reactant complex of the gas-phase ligand exchange SiH2(CH3)(N(CH3)2) + BH3 → SiH3N(CH3)2 + BH2CH3, singlet by ωB97X-D3(BJ) → B-C distance (bond that the reaction forms) 3.30 Å, B-C Mayer bond order (bond that the reaction forms) 0.00
an adatom of Cr on free-standing monolayer 1T-SnS2 by rev-vdW-DF2 (remark: the adatom has sunk in, nearly as a split interstitial; such values missed their lab check) → transition level above valence band (+1/0) 0.82 eV, transition level below conduction band (+1/0) 0.67 eV, transition level relative to the vacuum level (+1/0) -6.13 eV
the product complex of the gas-phase ligand exchange ReCl5 + AlI3 → ReCl4I + AlClI2, triplet by PW6B95-D3(BJ)//ωB97X-D3(BJ) (remark: not checked against measurements; strong spin-orbit coupling is left out) → enthalpy at 298 K relative to the separated reactants -121.7 kJ/mol
a-In–Ga–Zn–O with cation ratio In:Ga:Zn = 2:1:3, O atom (bonded to 2 In and 2 Zn; 3.37 Å from the defect) at an O vacancy (charge +2; the missing O was bonded to 2 In and 1 Zn; nearest metals Zn at 2.1 Å, In at 2.4 Å, In at 2.8 Å, Zn at 3.1 Å and Zn at 3.1 Å) by HSE06 on r2SCAN geometries (remark: such values missed their lab check; a learned potential made the glass; includes a lasting rearrangement of the glass) → quadrupole coupling C_Q of ¹⁷O -3.03 MHz